Computed values

compound & case & functional & remark & result \\
\hline
aqueous equilibrium HS⁻ ⇌ S²⁻ + H⁺ & ligand, in any protonation state: sulfide & ωB97M-V/C-PCM//B3LYP-D4 with no outer waters and a literature proton hydration energy & the same calculation in ωB97M-V/SMD missed its lab check & pKa at 25 °C 32.6 \\
aqueous equilibrium [Sc(H2O)7]³⁺ ⇌ [Sc(OH)(H2O)5]²⁺ + H2O + H⁺ & - & ωB97M-V/SMD//B3LYP-D4 with 12 explicit outer waters & this method missed its lab check; the method's mean absolute error on like measurements is 1.6 log units & pKa at 25 °C 2.4; standard Gibbs energy of reaction at 25 °C 13.5 kJ/mol \\
solution-phase equilibrium [Ni(OH)2(H2O)4]⁺ ⇄ [Ni(OH)3(H2O)3] + H⁺ (solvent: water) & - & ωB97M-V/SMD//B3LYP-D4 with 12 explicit outer waters & this method missed its lab check; the method's mean absolute error on like measurements is 1.6 log units & pKa at 25 °C 4.3; standard Gibbs energy of reaction at 25 °C 24.6 kJ/mol \\
reaction [Ga(C2H7NO)(H2O)4]³⁺ ⇌ [Ga(C2H7NO)(OH)(H2O)3]²⁺ + H⁺ in aqueous solution & ligand, in any protonation state: ethanolamine & ωB97M-V/SMD//B3LYP-D4 with 12 explicit outer waters & this method missed its lab check; the method's mean absolute error on like measurements is 1.6 log units & pKa at 25 °C 3.1; standard Gibbs energy of reaction at 25 °C 17.5 kJ/mol \\